Calculated properties

| Crystal | Space group | Theory | Remark | net spin moment [Bohr magnetons per atom] |
|---|---|---|---|---|
| monoclinic C6H4B2N2SeCl6 | C2/c | r²SCAN+rVV10 | - | 0.00 |
| monoclinic In3GaN4 | Cm | HSE06 hybrid DFT | - | 0.00 |
| monoclinic lithium vanadyl arsenate | P21/m | r²SCAN+U | the magnetic order is undecided | 0.12 |
| Ti11IrB24 | R-3m | r2SCAN meta-GGA | - | 0.00 |
| monoclinic CuAlTeSe | Cc | r2SCAN meta-GGA | - | 0.00 |
| Zn8O2(AsO3)(BO3)2(OH)3 | C2 | r²SCANh | - | 0.00 |
| thortveitite-type scandium digermanate | C2/m | HSE06 hybrid DFT | - | 0.00 |
| TmAgMo2O8 | P2/c | r2SCAN meta-GGA | 4f moments left out | 0.00 |
| monoclinic CsRe6Se8I3 | P21/c | r²SCAN+rVV10 | - | 0.00 |
| orthorhombic Freon 12 | Fdd2 | r²SCAN+rVV10 | - | 0.00 |
| cubic In16BAs15 | I-43m | r²SCAN+rVV10 | - | 0.00 |
| tetragonal Hg4BeSe5 | I-4 | r2SCAN meta-GGA | - | 0.00 |
| orthorhombic MgIrGe | Pnma | r2SCAN meta-GGA | - | 0.00 |
| tetragonal Sm8Pd7PbSb16 | I-4m2 | r2SCAN meta-GGA | 4f moments left out | 0.00 |
| monoclinic NpTi2O6 | C2/m | r2SCAN meta-GGA | - | 0.00 |
| triclinic Cu2ZnSiSe2S2 | P1 | r2SCAN meta-GGA | - | 0.00 |
| tetragonal YTiP | P4/nmm | r²SCAN+rVV10 | - | 0.18 |
| cubic Ba2HfTiO6 | Fm-3m | HSE06 hybrid DFT | - | 0.00 |
| tetragonal ScTaGe | P4/nmm | r2SCAN meta-GGA | - | 0.19 |
| monoclinic Cu2Mg11O13 | C2/m | r2SCAN meta-GGA | - | 0.00 |
| tetragonal pentavanadium trisilicide | I4/mcm | DFT (PBEsol) | - | 0.00 |
| rhombohedral Ti8NbV15O56 | R3 | r2SCAN meta-GGA | - | 0.00 |
| triclinic Ag7Cd4MnSi4S16 | P1 | r²SCANh | - | 0.14 |
| orthorhombic La3SbSe2 | Immm | r2SCAN meta-GGA | - | 0.00 |